Within HSE06, Se on O's site in monoclinic HfO2 (P21/c) (charge +1, spin 1/2, on the O site with 3 Hf at a mean 2.08 Å, about C1 symmetry, nucleus: O with 4 Hf at 2.13 to 2.32 Å, 2.93 Å from the atom with the most spin) (remark: this charge is never the stable one) is found to have a net p-electron spin within the atom's projector augmented-wave sphere of 0.014 electrons.
Mn substituting for Hf in hafnon (HfSiO4) (charge +1, spin 2, about Cs symmetry, nucleus: O with 1 Si at 1.65 Å, 1 Mn at 1.90 Å and 1 Hf at 2.38 Å, 1.9 Å from the atom with the most spin) was studied in HSE06 (remark: the ground state is unsure), where its net p-electron spin within the atom's projector augmented-wave sphere equals -0.012 electrons.
Within HSE06, F on O's site next to Zn on Sn's site in rutile SnO2 (P42/mnm) (charge 0, spin 1/2, about Cs symmetry, nucleus: O with 2 Sn at 2.14 to 2.16 Å and 1 Zn at 2.30 Å, with the most spin) is found to have a net p-electron spin within the atom's projector augmented-wave sphere of 0.727 electrons.
Within HSE06, a defect pair of the H interstitial and Mg substituting for Ti in anatase TiO2 (I4_1/amd) (charge 0, spin 1/2, about Cs symmetry, nucleus: Ti with 6 O at 1.84 to 2.06 Å, 2.06 Å from the atom with the most spin, the lower in isotropic coupling's size of 2 such) (remark: this charge is never the stable one) is found to have a net p-electron spin within the atom's projector augmented-wave sphere of -0.003 electrons and a Nd↑ − Nd↓ in the atom's PAW sphere of -0.022 electrons.
Within HSE06, a defect pair of Mg substituting for Al and Mg substituting for Al in theta-Al2O3 (charge +1, spin 3/2, on the Al site with 4 O at a mean 1.77 Å and the Al site with 6 O at a mean 1.93 Å, about C1 symmetry, nucleus: O with 2 Al at 1.82 to 1.92 Å and 1 Mg at 1.93 Å, 3.1 Å from the atom with the most spin) is found to have a net p-electron spin within the atom's projector augmented-wave sphere of 0.552 electrons.
N on O's site next to N on O's site in rutile GeO2 (P42/mnm) (charge +1, spin 1/2, about C1 symmetry, nucleus: N with 1 N at 1.44 Å and 2 Ge at 1.92 to 1.93 Å, part of the defect and with the most spin) was studied in HSE06 (remark: this charge is never the stable one), where its net p-electron spin within the atom's projector augmented-wave sphere equals 0.492 electrons.
Within HSE06, Cl on O's site next to Ge on Zr's site in monoclinic ZrO2 (P21/c) (charge 0, spin 1/2, on the O site with 3 Zr at a mean 2.09 Å, about C1 symmetry, nucleus: O with 3 Zr at 2.13 to 2.28 Å and 1 Ge at 2.16 Å, 2.16 Å from the atom with the most spin) (remark: this charge is never the stable one) is found to have a net p-electron spin within the atom's projector augmented-wave sphere of 0.076 electrons.
A defect pair of Ge substituting for Ga and Ca substituting for Ga in monoclinic Ga2O3 (charge +1, spin 1/2, on the Ga site with 4 O at a mean 1.84 Å and the Ga site with 6 O at a mean 2.00 Å, about C1 symmetry, nucleus: O with 3 Ga at 1.85 to 1.96 Å, 2.74 Å from the atom with the most spin) was studied in HSE06, where its net p-electron spin within the atom's projector augmented-wave sphere equals 0.038 electrons.